Simulation summary

crystal & symmetry & system & functional & energy of substitution [eV] \\
\hline
bcc Fe & Im-3m & Pd substituting for Fe, 1 in 32 & r²SCAN+rVV10 & -0.30 \\